Calculations on Ag1 F12 K4 Zn3 (Im-3m) with r2SCAN meta-GGA yield a net magnetic moment of 0.00 μB/atom.
With r²SCAN+rVV10, we obtain for AgTeS2O8 (C2/m) a net magnetic moment of 0.00 μB/atom.
Calculations on NaFe2O3 (P21/m) with r²SCAN+U yield a net magnetic moment of 0.17 μB/atom.
With r2SCAN meta-GGA, we obtain for Fe3 Ir1 Pd12 (P4/mmm) a net magnetic moment of 0.98 μB/atom.
Calculations on cryolite-type Na3CuF6 (P21/c) with r2SCAN meta-GGA yield a net magnetic moment of 0.20 μB/atom.
Calculations on Ce4 N2 S1 Te2 (C2/m) with r2SCAN meta-GGA yield a net magnetic moment of 0.44 μB/atom.
With r2SCAN meta-GGA, we obtain for Cu1 Lu3 O6 (P-1) a net magnetic moment of 0.00 μB/atom.
Calculations on Fe1 O3 S1 (Pnma) with r²SCAN+U yield a net magnetic moment of 0.00 μB/atom.
With r2SCAN meta-GGA, we obtain for Ce3 Ga2 Ni2 (Pbcm) a net magnetic moment of 0.43 μB/atom.
Calculations on Gd2 O9 W2 (Cmcm) with r2SCAN meta-GGA yield a net magnetic moment of 0.00 μB/atom.
Calculations on PdCrSbO6 (P42nm) with r²SCAN+U yield a net magnetic moment of 0.00 μB/atom.
Calculations on Cs5P2I2 (Cmce) with r²SCAN+rVV10 yield a net magnetic moment of 0.11 μB/atom.